Computed values

R-phase NiTi (P-3), +1% uniaxial deformation along [0001], cell otherwise fixed | HSE06 hybrid DFT | calculated band gap 0.00 eV [experiment: unstrained NiTi (phase not stated): band gap 0 eV (metallic, no gap)]
Mo2WGe2 (P4/mbm) | PET-OMat-S (machine-learned potential) | formation energy per atom 0.17 eV/atom
CaLa2RhO6 (R-3), -2.25% biaxial strain in the (0001) plane | r2SCAN meta-GGA | (0001) out-of-plane strain 2.181 %
diniobium carbide (P-3m1) | vdW-DF2 | average DOS within approximately ±0.2 eV of the Fermi level 0.423 states/eV per atom | average band velocity magnitude at EF 2.928 10⁵ m/s
Rb2Cu2STe (Amm2) | SCAN | formation energy per atom -0.76 eV/atom
CaMg3La2Ni4 (C222) | r2SCAN meta-GGA | calculated band gap 0.00 eV
CuHg2AlSe4 (Cm), uniaxial [001] strain of +1% | PET-MAD-S 1.6 (machine-learned potential) | strain energy 0.324 meV atom⁻¹ | stress along the uniaxial loading direction (positive for tension) 0.379 GPa
Ca4NiAu3 (Pmm2) | r2SCAN meta-GGA | average DOS within approximately ±0.2 eV of the Fermi level 0.445 states/eV per atom